DFT results

Task: estimate the RPBE result for In at the Cu Σ3 (112)[1-10] symmetric tilt GB (fcc) (solute coverage of one atom per 0.63 nm²) (remark: the same calculation in r2SCAN missed its lab check).
Answer: ΔE_seg for the most stable segregation site, bulk Cu substitutional reference (negative = attractive) -0.32 eV